- xenon dibromide (I4/mmm, No. 139): rVV10 elastic tensor component C$_{11}$ 7.43 GPa, elastic tensor component C$_{12}$ 9.94 GPa, elastic tensor component C$_{13}$ -1.20 GPa, elastic tensor component C$_{33}$ 45.54 GPa, elastic tensor component C$_{44}$ 0.64 GPa
- KRbTeSe (P3m1, No. 156): PBEsol elastic tensor component C$_{11}$ 28.43 GPa, elastic tensor component C$_{12}$ 16.18 GPa, elastic tensor component C$_{13}$ 2.53 GPa, elastic tensor component C$_{33}$ 38.51 GPa, elastic tensor component C$_{44}$ -2.60 GPa
- Nb$_3$Ni$_2$ (I4/mmm, No. 139): PET-OMat-S (machine-learned potential) elastic tensor component C$_{11}$ 257.2 GPa, elastic tensor component C$_{12}$ 119.8 GPa, elastic tensor component C$_{13}$ 136.0 GPa, elastic tensor component C$_{33}$ 250.3 GPa, elastic tensor component C$_{44}$ 72.95 GPa
- K$_3$SbSe$_3$ (R3m, No. 160): SevenNet-0 (machine-learned potential) elastic tensor component C$_{11}$ 9.86 GPa, elastic tensor component C$_{12}$ 4.37 GPa, elastic tensor component C$_{13}$ 10.66 GPa, elastic tensor component C$_{33}$ 23.27 GPa, elastic tensor component C$_{44}$ 4.15 GPa
- magnesium tungstate (I4$_1$/a, No. 88): PBEsol (remark: doubtful: the cell is unstable against strain in DFT) elastic tensor component C$_{11}$ 152.5 GPa, elastic tensor component C$_{12}$ 78.33 GPa, elastic tensor component C$_{13}$ 80.13 GPa, elastic tensor component C$_{33}$ 136.2 GPa, elastic tensor component C$_{44}$ 6.00 GPa
- Ag$_2$In$_2$Sb (P-3m1, No. 164): MACE-MPA-0 (machine-learned potential) elastic tensor component C$_{11}$ 52.13 GPa, elastic tensor component C$_{12}$ 44.83 GPa, elastic tensor component C$_{13}$ 38.30 GPa, elastic tensor component C$_{33}$ 47.05 GPa, elastic tensor component C$_{44}$ 10.83 GPa
- SrMgAsBr (P4/nmm, No. 129): MACE-MPA-0 (machine-learned potential) elastic tensor component C$_{11}$ 42.93 GPa, elastic tensor component C$_{12}$ 22.89 GPa, elastic tensor component C$_{13}$ 15.95 GPa, elastic tensor component C$_{33}$ 36.64 GPa, elastic tensor component C$_{44}$ -3.16 GPa
- Au$_2$Al$_3$ (P-3m1, No. 164): EAM (force field) elastic tensor component C$_{11}$ 53.15 GPa, elastic tensor component C$_{12}$ 94.34 GPa, elastic tensor component C$_{13}$ 61.31 GPa, elastic tensor component C$_{33}$ 144.2 GPa, elastic tensor component C$_{44}$ -4.58 GPa
- IrGa2 (Fm-3m): SevenNet-0 (machine-learned potential) elastic tensor component C$_{11}$ 126.1 GPa, elastic tensor component C$_{12}$ 136.2 GPa, elastic tensor component C$_{44}$ 12.03 GPa
- BaSrPdSi (R3m, No. 160): PET-OMat-S (machine-learned potential) elastic tensor component C$_{11}$ 48.89 GPa, elastic tensor component C$_{12}$ 21.81 GPa, elastic tensor component C$_{13}$ 0.22 GPa, elastic tensor component C$_{33}$ 0.19 GPa, elastic tensor component C$_{44}$ -0.04 GPa
- VMnIn$_2$ (F-43m, No. 216): MACE-MPA-0 (machine-learned potential) (remark: doubtful: the cell is unstable against strain in DFT) elastic tensor component C$_{11}$ 68.21 GPa, elastic tensor component C$_{12}$ 85.68 GPa, elastic tensor component C$_{44}$ -49.25 GPa
- NaIn$_2$ClBr$_2$ (I4/mmm, No. 139): PET-MAD-S 1.6 (machine-learned potential) (remark: doubtful: the cell is unstable against strain in DFT) elastic tensor component C$_{11}$ 26.03 GPa, elastic tensor component C$_{12}$ 17.87 GPa, elastic tensor component C$_{13}$ 7.06 GPa, elastic tensor component C$_{33}$ 20.55 GPa, elastic tensor component C$_{44}$ -4.66 GPa
- Cs$_2$KInCl$_6$ (R-3, No. 148): PET-OMAD-S (machine-learned potential) (remark: doubtful: the cell is unstable against strain in DFT) elastic tensor component C$_{11}$ 21.36 GPa, elastic tensor component C$_{12}$ 19.83 GPa, elastic tensor component C$_{13}$ 13.55 GPa, elastic tensor component C$_{33}$ 22.52 GPa, elastic tensor component C$_{44}$ -0.61 GPa
- LaTi$_2$In$_3$ (P4/mmm, No. 123): PBEsol (remark: doubtful: the cell is unstable against strain in DFT) elastic tensor component C$_{11}$ 52.95 GPa, elastic tensor component C$_{12}$ 103.9 GPa, elastic tensor component C$_{13}$ 65.20 GPa, elastic tensor component C$_{33}$ 104.7 GPa, elastic tensor component C$_{44}$ 56.20 GPa
- SrRh2Sb2 (P3221): PET-MAD-S 1.6 (machine-learned potential) elastic tensor component C$_{11}$ 84.06 GPa, elastic tensor component C$_{12}$ 78.25 GPa, elastic tensor component C$_{13}$ 59.71 GPa, elastic tensor component C$_{33}$ 105.9 GPa, elastic tensor component C$_{44}$ 8.86 GPa
- LaScO$_2$Te (I4mm, No. 107): PET-OMat-S (machine-learned potential) (remark: doubtful: the cell is unstable against strain in DFT) elastic tensor component C$_{11}$ 165.6 GPa, elastic tensor component C$_{12}$ 34.13 GPa, elastic tensor component C$_{13}$ 36.25 GPa, elastic tensor component C$_{33}$ 163.5 GPa, elastic tensor component C$_{44}$ -1.74 GPa